First-principles data

crystal	space group	case	theory	remark	result
Hg₃SeTe₂	Cm	ordered, space group Imm2	DFT-HSE06	-	calculated band gap 0.00 eV
C₂₄H₁₂Cl₄N₄O₂S₈	P1̄	-	DFT-r2SCAN	-	calculated band gap 0.00 eV
AlBi₃Ga₃P	Pmm2	-	vdW-DF3-opt1	-	V/N 28.7 Å³/atom
CuDyPb	P4₂/mmc	-	HISS	doubtful: the cells may be in different spin or electronic states, so their differences needn't come from the stated change	net magnetic moment μ 1.75 μ_B/atom
C₆H₁₂N₂O₈	P1̄	6 GPa	r2SCAN+D3(BJ)	-	calculated min. direct gap 3.882 eV
As₄BGa₃	P3m1	-	DFT (LDA)	-	V/N 19.9 Å³/atom
Ga₃In₂P₄Sb	Cm	+2.4% [010] uniaxial strain	DFT-r2SCAN	doubtful	electron effective mass m* 0.08 m₀
In2Sn7	P-31m	-	vdW-DF2	-	calculated band gap 0.00 eV